crystal	symmetry	functional	remark	result
Cu₂MgSn	Fm3̄m	PET-OMAD-S (machine-learned potential)	-	stiffness matrix element C11 79.98 GPa; stiffness matrix element C12 90.54 GPa; stiffness matrix element C44 41.64 GPa
Cd₃CoNi₂	P4/mmm	PET-OMat-S (machine-learned potential)	-	stiffness matrix element C11 112.8 GPa; stiffness matrix element C12 116.0 GPa; stiffness matrix element C13 103.9 GPa; stiffness matrix element C33 123.7 GPa; stiffness matrix element C44 73.66 GPa
AsBrCaMg	P4/nmm	MACE-MPA-0 (machine-learned potential)	-	stiffness matrix element C11 54.15 GPa; stiffness matrix element C12 20.07 GPa; stiffness matrix element C13 17.09 GPa; stiffness matrix element C33 49.64 GPa; stiffness matrix element C44 -46.55 GPa
Co₅Ti₄W	P4/mmm	SevenNet-0 (machine-learned potential)	-	stiffness matrix element C11 175.2 GPa; stiffness matrix element C12 175.1 GPa; stiffness matrix element C13 173.2 GPa; stiffness matrix element C33 200.8 GPa; stiffness matrix element C44 25.99 GPa
Ga₂Mn	P6/mmm	DFT (PBEsol)	doubtful: the cell is unstable against strain in DFT	stiffness matrix element C11 96.56 GPa; stiffness matrix element C12 118.0 GPa; stiffness matrix element C13 52.14 GPa; stiffness matrix element C33 124.1 GPa; stiffness matrix element C44 -15.44 GPa
SiZn₅	P6̄2m	PET-OMat-S (machine-learned potential)	-	stiffness matrix element C11 102.6 GPa; stiffness matrix element C12 97.56 GPa; stiffness matrix element C13 46.30 GPa; stiffness matrix element C33 59.84 GPa; stiffness matrix element C44 -0.24 GPa
BCaKN₂	I4̄m2	r2SCAN meta-GGA	doubtful: the cell is unstable against strain in DFT	stiffness matrix element C11 87.06 GPa; stiffness matrix element C12 70.85 GPa; stiffness matrix element C13 18.57 GPa; stiffness matrix element C33 53.61 GPa; stiffness matrix element C44 -3.85 GPa
ordered ScTaSn₀.₇₅Ge₀.₂₅	I4mm	DFT (PBEsol)	doubtful: the cell is unstable against strain in DFT	stiffness matrix element C11 253.1 GPa; stiffness matrix element C12 20.66 GPa; stiffness matrix element C13 70.97 GPa; stiffness matrix element C33 219.8 GPa; stiffness matrix element C44 45.63 GPa
AuCu₄	I4/mmm	PET-MAD-S 1.6 (machine-learned potential)	doubtful: the cell is unstable against strain in DFT	stiffness matrix element C11 124.0 GPa; stiffness matrix element C12 146.2 GPa; stiffness matrix element C13 132.6 GPa; stiffness matrix element C33 155.3 GPa; stiffness matrix element C44 83.11 GPa
Ge₂HfTi₂V	P4̄m2	PET-MAD-S 1.6 (machine-learned potential)	-	stiffness matrix element C11 136.7 GPa; stiffness matrix element C12 147.5 GPa; stiffness matrix element C13 69.44 GPa; stiffness matrix element C33 278.7 GPa; stiffness matrix element C44 57.35 GPa
AlRu₂Si₂	P3̄m1	AM05	doubtful: the cell is unstable against strain in DFT	stiffness matrix element C11 301.5 GPa; stiffness matrix element C12 136.2 GPa; stiffness matrix element C13 137.2 GPa; stiffness matrix element C33 407.8 GPa; stiffness matrix element C44 -19.58 GPa
TaAu2	I4/mmm	DFT (PBEsol)	doubtful: the cell is unstable against strain in DFT	stiffness matrix element C11 187.6 GPa; stiffness matrix element C12 242.4 GPa; stiffness matrix element C13 199.2 GPa; stiffness matrix element C33 261.2 GPa; stiffness matrix element C44 96.27 GPa
Ba₂CdNi	R3m	PET-OMat-S (machine-learned potential)	-	stiffness matrix element C11 29.78 GPa; stiffness matrix element C12 20.97 GPa; stiffness matrix element C13 6.56 GPa; stiffness matrix element C33 15.85 GPa; stiffness matrix element C44 -1.27 GPa
Ba2SrWO6	R-3	DFT (PBEsol)	doubtful: the cell is unstable against strain in DFT	stiffness matrix element C11 139.1 GPa; stiffness matrix element C12 128.2 GPa; stiffness matrix element C13 78.33 GPa; stiffness matrix element C33 158.8 GPa; stiffness matrix element C44 -23.36 GPa
InZn₂	R3̄m	MACE-MPA-0 (machine-learned potential)	doubtful: the cell is unstable against strain in DFT	stiffness matrix element C11 39.53 GPa; stiffness matrix element C12 39.26 GPa; stiffness matrix element C13 38.69 GPa; stiffness matrix element C33 52.78 GPa; stiffness matrix element C44 15.56 GPa
SrCaLi	P4/nmm	PET-MAD-S 1.6 (machine-learned potential)	-	stiffness matrix element C11 13.36 GPa; stiffness matrix element C12 18.31 GPa; stiffness matrix element C13 10.46 GPa; stiffness matrix element C33 25.20 GPa; stiffness matrix element C44 7.99 GPa
Au₃Zr₂	P4/nmm	MACE-MPA-0 (machine-learned potential)	-	stiffness matrix element C11 125.0 GPa; stiffness matrix element C12 128.4 GPa; stiffness matrix element C13 110.6 GPa; stiffness matrix element C33 231.6 GPa; stiffness matrix element C44 53.89 GPa
BaMgO₂	P4/nmm	AM05	doubtful: the cell is unstable against strain in DFT	stiffness matrix element C11 97.28 GPa; stiffness matrix element C12 170.1 GPa; stiffness matrix element C13 41.94 GPa; stiffness matrix element C33 166.6 GPa; stiffness matrix element C44 39.75 GPa
BiCdSbTe	R3m	PET-OMat-S (machine-learned potential)	-	stiffness matrix element C11 38.38 GPa; stiffness matrix element C12 20.96 GPa; stiffness matrix element C13 18.13 GPa; stiffness matrix element C33 31.83 GPa; stiffness matrix element C44 -5.86 GPa
Cd₃Se₄Sn	I4̄2m	DFT-LDA	doubtful: the cell is unstable against strain in DFT	stiffness matrix element C11 63.33 GPa; stiffness matrix element C12 53.24 GPa; stiffness matrix element C13 52.67 GPa; stiffness matrix element C33 62.22 GPa; stiffness matrix element C44 -14.25 GPa
Ag₂BaMgPd₂	P3̄m1	PET-OMAD-S (machine-learned potential)	-	stiffness matrix element C11 85.34 GPa; stiffness matrix element C12 76.52 GPa; stiffness matrix element C13 22.69 GPa; stiffness matrix element C33 83.34 GPa; stiffness matrix element C44 10.78 GPa
Co₂VZn	P4/mmm	HSE06 hybrid DFT	doubtful: the cell is unstable against strain in DFT	stiffness matrix element C11 250.3 GPa; stiffness matrix element C12 278.7 GPa; stiffness matrix element C13 125.6 GPa; stiffness matrix element C33 294.4 GPa; stiffness matrix element C44 85.11 GPa
AlCuMo₂	P4/mmm	DFT (PBEsol)	doubtful: the cell is unstable against strain in DFT	stiffness matrix element C11 230.3 GPa; stiffness matrix element C12 277.2 GPa; stiffness matrix element C13 131.8 GPa; stiffness matrix element C33 305.9 GPa; stiffness matrix element C44 115.2 GPa
MnPtRhSn	F4̄3m	DFT (PBEsol)	doubtful: the cell is unstable against strain in DFT	stiffness matrix element C11 118.4 GPa; stiffness matrix element C12 223.7 GPa; stiffness matrix element C44 79.93 GPa
AsO₄Sb	I4₁/a	MACE-MPA-0+D3(BJ) (machine-learned potential)	doubtful: the cell is unstable against strain in DFT	stiffness matrix element C11 183.5 GPa; stiffness matrix element C12 159.3 GPa; stiffness matrix element C13 102.5 GPa; stiffness matrix element C33 181.9 GPa; stiffness matrix element C44 -202.0 GPa
AuRuSnZn	F4̄3m	DFT (PBEsol)	doubtful: the cell is unstable against strain in DFT	stiffness matrix element C11 127.2 GPa; stiffness matrix element C12 174.8 GPa; stiffness matrix element C44 42.38 GPa
AlCd₈	I4/mmm	SevenNet-l3i5 (machine-learned potential)	-	stiffness matrix element C11 40.65 GPa; stiffness matrix element C12 46.82 GPa; stiffness matrix element C13 35.55 GPa; stiffness matrix element C33 49.58 GPa; stiffness matrix element C44 -2.75 GPa
GePb2C2Sn	I-4m2	DFT (PBEsol)	doubtful: the cell is unstable against strain in DFT	stiffness matrix element C11 111.5 GPa; stiffness matrix element C12 36.22 GPa; stiffness matrix element C13 62.51 GPa; stiffness matrix element C33 67.42 GPa; stiffness matrix element C44 -66.11 GPa
AlI₄Na	I4̄	PET-OMAD-S+D3(BJ) (machine-learned potential)	-	stiffness matrix element C11 10.39 GPa; stiffness matrix element C12 6.20 GPa; stiffness matrix element C13 7.12 GPa; stiffness matrix element C33 8.52 GPa; stiffness matrix element C44 -1.65 GPa
AgBa₂Si	R3m	PET-OMAD-S (machine-learned potential)	-	stiffness matrix element C11 50.18 GPa; stiffness matrix element C12 6.74 GPa; stiffness matrix element C13 0.43 GPa; stiffness matrix element C33 0.50 GPa; stiffness matrix element C44 -0.28 GPa
CsNaSe	P4₂/mmc	PET-OMat-S (machine-learned potential)	doubtful: the cell is unstable against strain in DFT	stiffness matrix element C11 21.03 GPa; stiffness matrix element C12 15.96 GPa; stiffness matrix element C13 8.95 GPa; stiffness matrix element C33 26.54 GPa; stiffness matrix element C44 -20.12 GPa
Ca₂O₅Sc₂	P4/mmm	BLYP	doubtful: the cell is unstable against strain in DFT	stiffness matrix element C11 147.9 GPa; stiffness matrix element C12 177.0 GPa; stiffness matrix element C13 61.24 GPa; stiffness matrix element C33 157.6 GPa; stiffness matrix element C44 30.68 GPa